Computed values

crystal, space group, method, calculated band gap [eV]
Ni2GeSi, "P21, monoclinic", DFT (LDA), 0.0